Task: estimate the HSE06 result for Zr on La's site next to a vacancy of O in hexagonal La2O3 in P-3m1 (charge -2, spin 3/2, on the O site with 4 La at a mean 2.39 Å, about C3v symmetry, nucleus: O with 4 La at 2.35 to 2.43 Å, 2.39 Å from the atom with the most spin, mean of 6 alike).
Answer: ¹⁷O Fermi contact term -0.49 MHz, ¹⁷O dipolar hyperfine coupling T (A∥ = a_iso + 2T) -0.64 MHz, ¹⁷O quadrupolar coupling constant C_Q 0.59 MHz, asymmetry parameter η 0.33, site spin magnetisation (Voronoi-cell integration) 0.047 electrons and local p-channel spin population (PAW-sphere projection) 0.009 electrons

Q: What does PBEsol give for CoFe in Pm-3m (in shear on (110) along [1-11], other stresses relaxed)?
A: The frequency of the softest non-translational phonon mode in a small supercell under 14% shear strain (negative values denote imaginary modes) is 1.58 THz.

Q: What does r2SCAN+rVV10 give for 3.0 nm⁻² HF adsorbed on β-Si3N4(10-10) with 4.5 nm⁻² NH2 and 4.5 nm⁻² NH (1.32 nm² surface cell)?
A: The ΔE_vac vs. the unmodified surface (referenced to the potential deep in the slab) is 0.08 eV.

Q: What does r2SCAN molecular dynamics give for the recoil ejection of H from the surface of initially clean Ge(100)-p(2×2) (asymmetric dimers) with 4.7 HCl/nm² added (T = 0 K, cell area A = 1.28 nm², E_recoil = 3.377 eV, outward and ⊥ surface, H bound to 1 surface Ge, height −0.50 Å relative to the topmost atom, single trajectory)?
A: The pull-back force on H at 2.26 fs is 2.99 eV/Å, the pull-back force on H at 5.41 fs is 1.62 eV/Å, the pull-back force on H at 10.36 fs is 0.61 eV/Å and the pull-back force on H at 17.68 fs is 0.21 eV/Å.

Task: estimate the HSE06 result for a Ga-for-Al substitution adjacent to a Zr-for-Al substitution (Ga(Al)–Zr(Al)) in α-Al2O3 in R-3c (charge 0, spin 1/2, about C1 symmetry, nucleus: O with 3 Al at 1.80 to 1.96 Å and 1 Zr at 2.07 Å, 2.07 Å from the atom with the most spin) (remark: this charge is never the stable one).
Answer: principal component of A(¹⁷O) with the smallest absolute value 5.57 MHz, principal component of A(¹⁷O) with the second-largest magnitude 5.78 MHz, ¹⁷O A-tensor eigenvalue of largest magnitude -12.9 MHz and core-polarization contribution to the ¹⁷O isotropic hyperfine coupling constant 3.24 MHz

Task: estimate the ωB97M-V//ωB97X-D3(BJ) result for the reactant complex of the gas-phase ligand exchange WOF4 + SiH2I2 → WOF3I + SiH2FI (singlet) (remark: not checked against measurements).
Answer: enthalpy minus the summed enthalpies of the isolated reactants, all at 298 K -26.4 kJ mol⁻¹

Q: What does LDA on r2SCAN+rVV10 geometries give for a free-standing HfO2 slab (parent phase: antipolar orthorhombic Pbca, orientation: (100), cation layers: 2) (indexed with a = 10.0 Å, b = 5.2 Å, c = 5.0 Å, no adsorbates) (remark: not checked against measurements; it may have no barrier to the lower form; only metastable)?
A: The surface energy per unit area (mean of both faces) is 2.00 J/m², the energy with respect to the bulk monoclinic (P21/c) phase is 1666.8 meV per cation and the magnitude of the vacuum-level offset between the two faces is 0.00 eV.

Q: What does RPBE give for Al diffusion along the coincidence interface between Ru (0001) and the N-terminated (111) face of TiN (16:13 heterointerface supercell, azimuthal angle 13.9°, misfit strain of 0.3% and 0.3% accommodated in TiN) (remark: the same calculation in r2SCAN missed its lab check; an idealized interface)?
A: The migration barrier of the Al_Ru–V_Ru complex in the [2-1-10] direction is 2.19 eV and the migration barrier of the Al_Ru–V_Ru complex in the [01-10] direction is 2.19 eV.

Task: estimate the r²SCAN result for an O atom (bonded to 2 In and 1 Ga; 3.34 Å from the defect) at interstitial H (charge +1; as a hydroxyl; nearest metals In at 2.5 Å, In at 2.5 Å, In at 2.7 Å, Ga at 2.7 Å and Ga at 2.7 Å) in amorphous In-Ga oxide (In:Ga = 1:2) (remark: not checked against measurements; a learned potential made the glass; without the cell's charged background, about 0.2 eV higher per unit of positive charge; with the core hole its sign may differ).
Answer: initial-state ΔBE(O 1s) vs. the O mean in the defect-free film -0.74 eV and initial-state O 1s core-level shift (CLS) from the same atom's binding energy in the pristine structure 0.06 eV

Q: What does ωB97M-V//ωB97X-D3(BJ) give for gaseous Cr(C2H4)(CO)5 (name: pentacarbonyl(ethylene)chromium)?
A: The cation energy change on optimisation from the neutral molecule's geometry is -0.39 eV.

Task: estimate the r²SCAN result for an In atom (with a share of the trapped electrons; neighbours O at 2.19, 2.23, 2.25 and 2.26 Å; nearest metal Ga at 2.61 Å; 1.61 Å from the defect) at an O vacancy (charge 0; the missing O was bonded to 1 In and 2 Ga; nearest metals In at 1.6 Å, Ga at 1.7 Å, Ga at 2.2 Å, Zn at 3.4 Å and Zn at 3.5 Å) in amorphous InGaZnO_x (In/Ga/Zn molar ratio 2/1/1) (remark: a learned potential made the glass).
Answer: number of s electrons gained within the atom's sphere on introducing the defect 0.14

Task: estimate the LAK on r2SCAN geometries result for an O atom (bonded to 3 In and 1 Zn; 2.99 Å from the defect) at an O vacancy holding one H (charge +1; as H on metal; the missing O was bonded to 3 In; nearest metals In at 2.0 Å, In at 2.3 Å, In at 2.4 Å, In at 3.1 Å and In at 3.2 Å) in amorphous In-Zn oxide (In:Zn = 2:1) (remark: such values missed their lab check; a learned potential made the glass; the structure isn't a minimum in HSE06; the sign means little, as η is near 1).
Answer: NQCC C_Q for ¹⁷O 3.21 MHz

Task: estimate the r²SCAN result for an O atom (bonded to 4 Zn; 2.84 Å from the defect) at an O vacancy with one H 2.8 Å away (charge -1; as H on metal; the missing O was bonded to 1 Ga and 2 Zn; the metals nearest to the vacant site are Zn at 1.5 Å, Ga at 1.6 Å, Zn at 1.9 Å, Zn at 3.2 Å and Zn at 3.5 Å) in amorphous Ga-Zn oxide (Ga:Zn = 1:5) (remark: such values missed their lab check; a learned potential made the glass; metals trap two of the electrons, and in HSE06 such forms are almost never as stable as charge +1; the sign means little, as η is near 1).
Answer: NQCC C_Q for ¹⁷O -2.12 MHz and electric field gradient asymmetry parameter 0.92

Task: estimate the harmonic transition-state theory on rev-vdW-DF2 result for the reaction Rh(PF3)* → Rh* + PF3* on Al/Rh-terminated RhAl(110) precovered with 11.9 Al per nm² (surface cell area 1.01 nm²) (remark: this method missed its lab check on clean surfaces' barriers).
Answer: log₁₀ of the forward rate constant k_f (s⁻¹) at 200 °C 6.2, log₁₀ of the forward rate constant k_f (s⁻¹) at 300 °C 7.5, log₁₀ of the forward rate constant k_f (s⁻¹) at 400 °C 8.4 and log10 of the reverse rate coefficient in s⁻¹ per surface site at 300 °C, for unit coverages of the reacting species 11.6

Q: What does ωB97M-V//ωB97X-D3(BJ) give for gaseous ScCp2(SH) (name: bis(cyclopentadienyl)(sulfanyl)scandium)?
A: The S 3p component of the MO emptied upon vertical ionization is 84 %, the Sc 3d component of the MO emptied upon vertical ionization is 10 % and the hole-orbital RMS radius (vertical ionisation) is 1.6 Å.

Task: estimate the HSE06 (partly with r2SCAN force constants) + T-matrix and Boltzmann transport result for an As-for-O substitution (As(O)) in wurtzite BeO (zero charge, 1 unpaired e⁻, directional avg.) (remark: the same calculation in r2SCAN missed its lab check; leaves out scattering by the defect's spin or reorientation; from a small supercell, whose images affect the defect strongly).
Answer: phonon thermal conductivity at 300 K and a defect density of 1 × 10¹⁷ cm⁻³ 381 W/mK, lattice thermal conductivity at 300 K for a defect concentration of 1 × 10¹⁸ cm⁻³ 371 W/mK, 300 K lattice thermal conductivity at a defect density of 1E19 cm-3 299 W/mK, lattice thermal conductivity κ_L (300 K, 1e20 defects/cm³) 127 W/mK and lattice thermal conductivity κ_L (300 K, 1e21 defects/cm³) 32.4 W/mK

Task: estimate the r²SCAN result for a Ga atom (bonded to 4 O; 3.06 Å from the defect) at interstitial H (charge +1; as a hydroxyl; nearest metals Ga at 2.5 Å, In at 2.7 Å, Zn at 2.7 Å, Zn at 2.7 Å and Zn at 2.9 Å) in amorphous InGaZnO_x (In/Ga/Zn molar ratio 1/1/2) (remark: not checked against measurements; a learned potential made the glass; without the cell's charged background, about 0.2 eV higher per unit of positive charge; with the core hole its sign may differ).
Answer: initial-state ΔBE(Ga 1s) vs. the Ga mean in the defect-free film 0.02 eV and initial-state Ga 1s core-level shift (CLS) from the same atom's binding energy in the pristine structure 0.04 eV

Q: What does LAK on r2SCAN geometries give for the O atom (of those within 4 Å) whose 1s level changes most at an O vacancy (charge 0) in amorphous In-Ga-Zn oxide (In:Ga:Zn = 4:1:1) (remark: such values missed their lab check; a learned potential made the glass; some sites may ionize in a larger cell; some sites aren't minima in HSE06; some sites include a lasting rearrangement of the glass)?
A: The mean magnitude of the ¹⁷O quadrupolar coupling constant C_Q over 25 sites is 3.34 MHz, the minimum absolute nuclear quadrupole coupling constant C_Q of oxygen-17 among 25 sites is 0.99 MHz, the maximum magnitude of the ¹⁷O quadrupolar coupling constant C_Q over 25 sites is 5.57 MHz, the 1σ spread in the magnitude of C_Q(¹⁷O) across 25 sites is 1.32 MHz, the mean magnitude of the ¹⁷O quadrupolar coupling constant C_Q over the 4 sites coordinated by 2 In and 1 Ga is 4.12 MHz and the mean magnitude of the ¹⁷O quadrupolar coupling constant C_Q over the 3 sites coordinated by 2 In and 1 Zn is 4.80 MHz.

Task: estimate the r²SCAN result for an In atom (bonded to 6 O at 2.11 to 2.27 Å) in amorphous In-Ga oxide (In:Ga = 3:1) (defect-free, quenched sample 5) (remark: such values missed their lab check, which had only other elements; a learned potential made the glass).
Answer: ¹¹⁵In NMR quadrupolar coupling parameter C_Q 153 MHz and electric field gradient asymmetry parameter 0.51

Task: estimate the HSE06 ΔSCF on r2SCAN+rVV10 geometries result for a C atom (bonded to H and 2 C, and to Si of the surface; one of 2 alike) of intact adsorbed phenol on p(2×2) asymmetric-dimer reconstruction of clean Si(100) (surface concentration Γ = 0.85 nm⁻²) (remark: not checked against measurements).
Answer: core-level C 1s binding-energy shift (relative to C bonded to H and 2 C in gaseous phenol, a mean over 2 such atoms) -0.92 eV

Task: estimate the HSE06 result for a Se-for-O substitution (Se(O)) in monoclinic Ga2O3 (O site type: 3 × Ga at mean 1.91 Å, spin polarization 0 μB at q = +4 and 1 μB at q = +3, metastable minimum used for q = +4) (remark: it has rearranged away from the named sites; one charge is never the lowest (negative U); an unsure charge correction; the carrier changes its orbital on the way; the host also self-traps holes; such barriers missed their lab check, and real ones can be far lower).
Answer: hole capture barrier E_b (classical, CCD, initial charge state q = +3) 0.12 eV and Marcus barrier for hole capture in charge state +3 0.05 eV

Q: What does HSE06 (relaxed in HSE06) give for one added water molecule (whole or as two hydroxyls) in amorphous Ga-Zn oxide (Ga:Zn = 5:1) (mean over sites beside voids, Fermi level at the conduction band minimum, against water vapour) (remark: a learned potential made the glass; not checked against measurements, and a related check on crystals missed; without dispersion)?
A: The E_form, q = 0, as two hydroxyl groups is -0.29 eV and the E^f(q = 0) for the non-dissociated molecule is -0.28 eV.

Task: estimate the PBEsol ΔSCF on HSE06+D3(BJ) geometries result for an added F atom (bonded to 1 Hf at 1.91 Å; at the interface) at a Se vacancy with added 2 F (charge -2; 1.2 Å into the monolayer WSe2 from the interface) in a stack of amorphous HfO2 on monolayer WSe2 (remark: atoms' shifts narrowly missed their lab check; one small model of the interface).
Answer: F 1s core binding energy relative to E_V of monolayer WSe2, with one-line calibration to experiment 683.30 eV

Task: estimate the HSE06 at r2SCAN's lattice result for interstitial N in 3C-SiC in F-43m (3C polytype, charge -1, C1 symmetry, local vibrational mode: the highest of 2).
Answer: harmonic vibrational frequency 1392 cm⁻¹

Task: estimate the BEEF-vdW on rescaled rev-vdW-DF2 geometries result for one hydrogen atom replacing silicon 2.1 Å into CsCl-type RuSi from the (110) facet terminated by ruthenium and silicon (side-of-vacancy site for H, vacancy formation energy included) (remark: the same calculation in rev-vdW-DF2 missed its lab check on pure metals).
Answer: substitutional formation energy of H on the Si site relative to ½ H2(g) and bulk Si 2.05 eV and energy change on moving the impurity to this site from an equivalent site 4.2 Å below the surface 0.12 eV

Task: estimate the r²SCAN result for a Sc-for-Ga substitution adjacent to a Be interstitial defect (Sc(Ga)–Be(i)) in wurtzite GaN (charge +2, Cs symmetry, local vibrational mode: the 7th highest of 7, in a phonon gap) (remark: its lab check passed, but had no case like this).
Answer: harmonic vibrational frequency 461 cm⁻¹

Task: estimate the harmonic transition-state theory on r2SCAN+rVV10//rev-vdW-DF2 result for the reaction Rh(cod)(Cp)* + O* → Rh(cod)* + cyclo[CH(O)CHCHCHCH]* on Rh(111) precovered with 7.6 O per nm² (1.57 nm² cell, cod: 1,5-cyclooctadiene) (remark: the same calculation in rev-vdW-DF2 missed its lab check on clean surfaces' barriers; the layer rearranges into a higher form than its reference, and a lower one may exist; the layer has a lower arrangement that the search missed; the barrier may be too high, as the path starts above the reactants' lowest state; the search may have missed a lower arrangement of the layer; the barrier may be too low, as DFT didn't follow the whole path; the path may rise further; only an estimate, as no saddle converged; the slab's lower magnetic state isn't used; may be too fast, as any rise to the separated fragments isn't counted).
Answer: log10 of the forward rate coefficient in s⁻¹ per surface site at 200 °C, for unit coverages of the reactants -6.2, log10 of the forward rate coefficient in s⁻¹ per surface site at 300 °C, for unit coverages of the reactants -3.0 and log10 of the forward rate coefficient in s⁻¹ per surface site at 400 °C, for unit coverages of the reactants -0.8

Q: What does B3LYP-D4/C-PCM give for the third transition state in the aqueous cleavage of the Ga-As bond of Ga(OH)2(H2O)-AsH2 (a cluster model of GaAs) by HCl (3 further explicit waters, etchant at 1 mol/L, its parts already together, a path on which the metal first binds the new group; at this point: Ga-As breaks)?
A: The Ga–As distance to the leaving group is 3.078 Å and the magnitude of the imaginary wavenumber is 42 cm⁻¹.

Task: estimate the r²SCAN result for an In atom (bonded to 6 O at 2.06 to 2.27 Å) in amorphous InGaZnO_x (In/Ga/Zn molar ratio 2/1/2) (quenched structure 5, no defects) (remark: such values missed their lab check, which had only other elements; a learned potential made the glass).
Answer: ¹¹⁵In NMR quadrupolar coupling parameter C_Q 197 MHz and electric field gradient asymmetry parameter 0.61

Q: What does DD-r2SCAN give for an Os-for-Ti substitution (Os(Ti)) in rutile TiO2 in P42/mnm (net magnetization 1 μB (q = -1), 0 μB (q = -2)) (remark: the spin is unsure; depends on the cell's size; the host also self-traps holes; such values missed their lab check)?
A: The vertical optical emission energy, defect to valence band, charge -2 before capture is 2.60 eV.

Task: estimate the HSE06 on r2SCAN geometries result for crystalline ZnSe (F-43m) containing 6.25 Na_Zn impurities per hundred Zn sites (1.4×10²¹ cm⁻³) (periodically repeated neutral dopants, lattice constants fixed at the undoped r2SCAN values, no SOC) (remark: not checked against measurements).
Answer: change in VBM energy due to doping, with the host atom cores as reference 0.120 eV, unfolded spectral weight of the valence band maximum 93 %, sodium character of the valence band edge 0.2 %, change in CBM energy due to doping, with the host atom cores as reference 0.205 eV, Bloch character retained by the conduction band edge 94 % and Na-projected weight of the conduction-band edge 0.5 %

Q: What does r2SCAN ΔSCF on HSE06 geometries give for an O atom (bonded to 3 Al at 1.75 to 1.95 Å; 2.4 Å from the defect's centre; 4.5 Å into the amorphous Al2O3 from the other interface) at interstitial H (charge -1; 4.7 Å into the amorphous Al2O3 from the interface) in a stack of non-crystalline HfO2 layer over a non-crystalline Al2O3 underlayer (remark: atoms' shifts narrowly missed their lab check; one small model of the interface)?
A: The ΔE_B(O 1s) referenced to the average line position inside the a-Al2O3 layer without the defect is -0.73 eV.